Ge5Te4Se in I4/mmm | r2SCAN+rVV10 | net spin moment: 0.00 μB/atom